DFT results

1. Cu4InSn2Sb (No. 25): AM05 (remark: doubtful: it includes the strain energy of another functional's geometry) enthalpy of formation 0.01 eV per atom
2. Pd8CuAgIn6 (I4/mmm): DFT (LDA) N(E) within ~0.4 eV of EF 0.354 states/eV per atom
3. TiAu6Al6 (No. 71): DFT-PBEsol N(E) within ~0.4 eV of EF 0.403 states/eV per atom
4. fluorine (F) (No. 166), at 6 GPa: HSE06+D3 ρ_calc 2.785 g/cm³ [experiment: F2 (solid) at ambient pressure: density 1.9 g/cm³]
5. NbRu5PtAl5 (No. 119): DFT-HSE06 volume 13.6 A^3/atom
6. SrO2 (I4/mmm), at 3 GPa: DFT-HSE06 calculated Eg (direct) 4.586 eV
7. Mg2MnCl6 (No. 12), spins ferromagnetic: r2SCAN+rVV10 (remark: doubtful) hole effective mass (harmonic mean over directions) 1.519 m_e
8. K2HgSiTe4 (No. 121), +1.5% uniaxial strain along [001], other dimensions held: DFT-HSE06 mean NN distance 2.851 Å, shortest bond length from K to its first coordination sphere 3.613 Å, distance from K to its farthest first-shell neighbor 3.871 Å
9. FeCo2PtN (No. 123): DFT-PBEsol enthalpy of formation -0.17 eV per atom
10. CsRbCa2Bi2 (No. 99): r2SCAN+D3(BJ) (remark: doubtful: it includes the strain energy of another functional's geometry) enthalpy of formation -0.91 eV per atom
11. IrNi5 (No. 12), +1.6% uniaxial strain along [001], other dimensions held: DFT-r2SCAN net spin moment 0.78 μB/atom
12. Ga4Al3Sb4As3 (No. 44): DFT-PBEsol hole effective mass (harmonic mean over directions) 0.096 m_e
13. WCo2Pt (I4/mmm), at 5 GPa: LAK net spin moment 0.00 μB/atom
14. MgCd3S4 (R3m): DFT-r2SCAN CBM effective mass 0.19 m_e
15. Fe5Si (No. 164), +1% biaxial strain in the (0001) plane: DFT-PBEsol lattice parameter along the a axis 3.965 Å, c 4.782 Å, ρ_calc 7.839 g/cm³, mean NN distance 2.390 Å, shortest bond length from Fe to its first coordination sphere 2.389 Å, distance from Fe to its farthest first-shell neighbor 2.426 Å
16. SiH4 (C2/c), at 2 GPa: rev-vdW-DF2 calculated Eg (direct) 5.783 eV
17. CuInSn2O6 (No. 146), -1% uniaxial strain along [11-20]: DFT-PBEsol volume 12.4 A^3/atom
18. PtCoCu6 (No. 123), +2.4% biaxial strain in the (001) plane: DFT-PBEsol εzz (z normal to the (001) plane) -3.860 %
19. Li2AlGaSSe3 (No. 1): r2SCAN0 calculated band gap Eg 4.80 eV
20. orthorhombic copper germanate, +1.5% shear strain between [001] and [100]: OFR2 (remark: doubtful: the run may have ended in a false, metastable or unconverged electronic or spin state) net spin moment 0.10 μB/atom
21. Sc4PtPd2Zn (No. 166): DFT-r2SCAN enthalpy of formation -0.92 eV per atom
22. carbon dioxide (CO2) (No. 136), at 2 GPa: GW (G0W0 from PBE) calculated Eg (direct) 11.04 eV
23. MgTl2SiTeSe3 (No. 8): PBEsol+SOC (remark: doubtful: it includes the strain energy of another functional's geometry) enthalpy of formation -0.54 eV per atom
24. Ag2FeCuP2O8 (P-4), -1.5% uniaxial strain along [001]: revPBE0 (remark: doubtful: it relaxed to a cell whose proportions differ from the given one's by over 8%) volume 14.4 A^3/atom